Computed values

When a statistically disordered mixed crystal of Sr0.511Pb0.489Se in Fm-3m is calculated with r2SCAN+rVV10, the avg. NN spacing (Pb–Se) is 3.10 angstrom and the avg. NN spacing (Sr–Se) is 3.10 angstrom. We ran r2SCAN+U on the (010) surface of NiV2Te2O10 in P-1 (ending in Te over O, from the bulk band edges) and found that its ionization energy is 7.12 eV. We ran HSE on triclinic C12H36AgBiI12N4(001) in P-1 (outermost layer I, subsurface I and H, from the bulk band edges) and found that its ionization energy is 6.16 eV. When the (001) surface of SmCuP2 in I4/mmm (ending in half a plane of P over Sm) is calculated with r²SCAN, the tensile surface stress τ averaged over in-plane directions is -0.1 N/m. We ran HSE on interstitial O in bixbyite In2O3 in Ia-3 and found that its trap level Et − Ev (2+/1+) is 0.65 eV, its trap depth Ec − Et (2+/1+) is 1.95 eV, its trap level Et − Ev (1+/0) is 1.03 eV, its trap depth Ec − Et (1+/0) is 1.58 eV, its trap level Et − Ev (0/2-) is 2.47 eV and its trap depth Ec − Et (0/2-) is 0.13 eV. When a lanthanum self-interstitial (La_i) in monoclinic V3LaO9 in P21/m is calculated with r2SCAN with HSE06 band edges (remark: further charges may be stable), the number of unpaired spins in charge state +3 is 0.00, the number of unpaired spins in charge state +2 is 1, the number of unpaired spins in charge state +1 is 2 and the number of unpaired spins in charge state 0 is 3. We ran r²SCAN on tetragonal PtCr3N(101) in P-4m2 (outermost layer 2 Cr, subsurface CrPtN and, on the other side, outermost layer CrPtN, subsurface 2 Cr) and found that its avg. surface energy γs is 2.30 J/m² and its mean direction-averaged surface stress (tensile positive) is 1.7 N/m. We ran r²SCAN on Al2Ti5C3 MAX phase and found that its nearest-neighbour bond length d(Ti–C) is 2.07 angstrom and its nearest-neighbour bond length d(Ti–Al) is 2.88 angstrom. We ran r2SCAN with HSE06 band edges on a strontium dopant on a silver site (SrAg) in triclinic silver dimolybdate (Wyck. 2i, x/a = 0.23, y/b = 0.73, z/c = 0.54) (remark: further charges may be stable) and found that its ZPL energy for hole capture by the 0 charge state is 2.52 eV, its Franck-Condon shift dFC for capture of a hole by a center of charge 0 is 0.57 eV, its ⟨ħω⟩ (h⁺ capture, initial q = 0) is 73 meV, its classical energy barrier for hole capture by multiphonon emission at charge 0 is 1.68 eV, its emission peak energy for radiative hole capture in charge state 0 is 1.95 eV and its 300 K emission peak width (FWHM) for capture of a VBM hole by the 0 charge state is 0.51 eV. When orthorhombic Al4Ba7Sb9(110) in Pmmn (outermost layer a half-occupied layer of Sb, subsurface Ba) is calculated with r2SCAN+rVV10, the out-of-plane displacement of outer antimony atoms (positive away from the slab centre) is -0.21 angstrom. When orthorhombic yttrium indium oxide(001) in Pnma (outermost layer 2 O, subsurface O, from the bulk band edges) is calculated with r²SCAN, the ionization energy is 6.14 eV. We ran HSE on C on Si's site next to C on Si's site in α-quartz SiO2 in P3221 (remark: C_Si–C_Si(0) may not be converged) and found that its net spin magnetic moment ms at defect charge 0 is 0 Bohr magnetons.